InGaZnO₄ quenched into the amorphous state at 3 K ps⁻¹, In atom (bonded to 6 O; 2.53 Å from the defect) at interstitial H (charge +1; as a hydroxyl; nearest metals In at 2.5 Å, In at 2.7 Å, In at 2.7 Å, Zn at 2.7 Å and Ga at 2.7 Å) by LAK on r2SCAN geometries (remark: such values missed their lab check, which had only other elements; a learned potential made the glass) → quadrupole coupling constant C_Q of ¹¹⁵In 204 MHz